Computed values

According to r2SCAN meta-GGA, an In atom (bonded to 5 O; 3.36 Å from the defect) at an O vacancy (charge +2; the missing O was bonded to 2 In and 1 Ga; nearest metals Ga at 1.8 Å, In at 2.0 Å, In at 2.5 Å, In at 3.4 Å and Zn at 3.5 Å) in amorphous indium gallium zinc oxide with an atomic ratio of In:Ga:Zn = 3:1:1 (remark: not checked against measurements; a learned potential made the glass; includes a lasting rearrangement of the glass; without the cell's charged background, about 0.2 eV higher per unit of positive charge; with the core hole its sign may differ) has an In 1s XPS binding energy shift (initial-state approximation) referenced to the mean of all In sites in the defect-free film of 0.64 eV and an In 1s binding energy shift in the initial-state approximation, relative to the same atom without the defect of 0.33 eV.